{"compound": "orthorhombic Rh5RuAl6", "space_group": "Cmmm, orthorhombic", "method": "r2SCAN+rVV10", "density of states within about 0.4 eV of the Fermi level [states/eV per atom]": 0.159}
{"compound": "orthorhombic NbO2 (niobium dioxide)", "space_group": "Pbca, orthorhombic", "method": "PBEsol", "density of states within about 0.4 eV of the Fermi level [states/eV per atom]": 0.521, "energy relative to the I41/a structure [meV/atom]": 35.67}